DFT results

According to PBE0-D3(BJ)/SMD//B3LYP-D4, Si-C bond breaking by aqueous F⁻/NH4⁺ etchant in the Si(OSiH3)(OH)2-CH3 cluster model of low-k carbon-doped oxide (microsolvated by 3 additional H2O, c(preassociated etchant) = 1 mol/L, associative path) (remark: this method missed its lab check; the change with temperature is unreliable) has a log10(k_Eyring/s⁻¹) per bond at 80 °C with 1 mol/L pre-associated etchant of -13.0. According to r2SCAN-D4/SMD//B3LYP-D4, the aqueous oxidation of the Si-H bond of Si(SiH3)2(OH)-H (a cluster model of silicon) by H2O2 with F⁻ (3 further explicit waters, etchant at 1 mol/L, its parts already together, multistep oxidation) (remark: this method missed its lab check; the change with temperature is unreliable) has a log10(k_Eyring/s⁻¹) per bond at 80 °C with 1 mol/L pre-associated etchant of 4.3. At the r2SCAN-D4/SMD//B3LYP-D4 level, wet-chemical Si-H bond oxidation by aqueous H2O2 in a SiH(SiH3)2-H cluster representing silicon (1 M etchant, +2 explicit H2O, multi-step oxidation) (remark: this method missed its lab check; the change with temperature is unreliable) shows a log10 k (Eyring, per bond, k in s⁻¹, 80 °C, 1 M etchant) of -5.2. According to LC-ωPBE-D3(BJ)/SMD//B3LYP-D4, the bond-cleaving attack of HF, accompanied by HCl, on the Si–N bond of the Si3N4 cluster model SiH(OH)2-NHSiH3 in water (microsolvated by 3 additional H2O, c(preassociated etchant) = 1 mol/L, associative path) (remark: this method missed its lab check; the change with temperature is unreliable; ωB97M-V's Si-N barriers are far below those from measured etch rates) has a log10(k_Eyring/s⁻¹) per bond at 80 °C with 1 mol/L pre-associated etchant of 7.4. At the ωB97M-V/SMD//B3LYP-D4 level, aqueous Sn–N bond cleavage by HF and H3O⁺ in the Sn(OH)3-NHSn(OH)3 cluster model of an oxidized tin nitride surface (pathway with the new ligand coordinating to the metal first, 3 additional explicit waters, preformed etchant complex at 1 mol/L) (remark: this method missed its lab check; the change with temperature is unreliable; the metal has fewer neighbors than in many solids, so may react far more easily than its film; the metal may hold too few waters; ωB97M-V's barriers on metals are below measured ones; forms with a further bridge, which can be much lower, were left out) shows a log10(k_Eyring/s⁻¹) per bond at 80 °C with 1 mol/L pre-associated etchant of 0.9. According to LC-ωPBE-D3(BJ)/SMD//B3LYP-D4, the silicon nitride wet-etch step in which aqueous H3O⁺ breaks the Si-N bond of the model cluster Si(OH)3-NHSiH3 by acid hydrolysis (2 additional explicit water molecules, 1 M etchant, associative mechanism) (remark: this method missed its lab check; the change with temperature is unreliable; ωB97M-V's Si-N barriers are far below those from measured etch rates) has a log10 k (Eyring, per bond, k in s⁻¹, 80 °C, 1 M etchant) of 5.8 and a log10 k (Eyring, per bond, k in s⁻¹, 160 °C, 1 M etchant) of 5.4. According to ωB97M-V/C-PCM//B3LYP-D4, the aqueous cleavage of the Si-O bond of Si(OH)3-OH by water (helped by F⁻) (3 additional explicit water molecules, 1 M etchant, associative mechanism) (remark: this method missed its lab check; the change with temperature is unreliable) has a log10 k (Eyring, per bond, k in s⁻¹, 80 °C, 1 M etchant) of -0.9. According to LC-ωPBE-D3(BJ)/SMD//B3LYP-D4, the aqueous cleavage of the Ge-Ge bond of Ge(GeH3)3-GeH3 (a cluster model of germanium) by HF with H3O⁺ (3 additional explicit solvent waters, etchant standard state 1 mol/L, etchant pieces together from the start, dissociative) (remark: this method missed its lab check; the change with temperature is unreliable; ωB97M-V's barriers for Ge and SiGe are far above those from measured etch rates) has a log10(k_Eyring/s⁻¹) per bond at 80 °C with 1 mol/L pre-associated etchant of -14.3.